First-principles data

Q: What does PBEsol0 give for monoclinic Sn₂ZrHfS₈ (space group P2/m, No. 10)?
A: The calculated smallest direct gap is 2.237 eV.

Task: estimate the HSE06+D3(BJ) result for C4H5NO4Se (space group P-1).
Answer: calculated smallest direct gap 4.796 eV

Task: estimate the DSH result for trigonal InPbCsCl₆ (space group P312, No. 149) ((0001) biaxial strain, ε∥ = +1.5%, ε⊥ = 0).
Answer: calculated smallest direct gap 6.722 eV

Task: estimate the mTASK result for triclinic Al₂In₂Li₄Se₃S₅ (space group P1, No. 1) (biaxial ε∥ = +1%, (100) plane).
Answer: calculated smallest direct gap 4.308 eV

Q: What does DFT-r2SCAN give for tetragonal SrBaCl₄ (space group P4/mmm, No. 123) (biaxial ε∥ = +2.4%, (110) plane)?
A: The calculated smallest direct gap is 5.517 eV.

Q: What does DFT-HSE06 give for ScO2 (space group C2/m) (+2.4% biaxial strain in the (001) plane, other dimensions held)?
A: The calculated smallest direct gap is 5.335 eV, the hole mass (harmonic mean over directions) is 2.025 m_e and the mean in-plane stress, positive in tension is 9.539 GPa.

Task: estimate the BEEF-vdW result for monoclinic C₈H₂Cl₄O₄ (space group C2/m, No. 12) (at p = 6 GPa).
Answer: calculated smallest direct gap 3.366 eV

Q: What does optB86b-vdW give for Ag3AuCd2O8 (space group P-1)?
A: The calculated smallest direct gap is 0.974 eV.

Q: What does DFT-r2SCAN give for rhombohedral Hg₂Mg₂SSe₃ (space group R3m, No. 160) (uniaxial [11̄00] strain of +0.75%)?
A: The calculated smallest direct gap is 0.411 eV.

Q: What does DFT-HSE06 give for orthorhombic Zn₃PbSSe₃ (space group Pmm2, No. 25) (uniaxial [010] strain of +0.5%)?
A: The calculated smallest direct gap is 2.263 eV.

Task: estimate the HSE03 result for monoclinic Zn₃SeTe₂ (space group Cc, No. 9).
Answer: calculated smallest direct gap 1.971 eV

Q: What does TASK give for Tl2VSCl5 (space group I4mm) (+3% biaxial strain in the (001) plane, other dimensions held)?
A: The calculated smallest direct gap is 1.255 eV.

Task: estimate the LC-ωPBE result for orthorhombic C₂HCl₅ (space group Pnma, No. 62) (at p = 2 GPa).
Answer: calculated smallest direct gap 12.22 eV

Q: What does r2SCAN+D3(BJ) give for trigonal BiSH (space group P3m1, No. 156) (using the BiSF cell parameters)?
A: The calculated smallest direct gap is 1.325 eV.

Task: estimate the B3LYP result for cubic SnTiBa₂O₆ (space group Fm3̄m, No. 225) (biaxial ε∥ = -0.75%, (001) plane).
Answer: calculated smallest direct gap 5.058 eV

Task: estimate the DD-RSH-CAM result for tetragonal ZnLiNaTe₂ (space group I4̄m2, No. 119).
Answer: calculated smallest direct gap 2.405 eV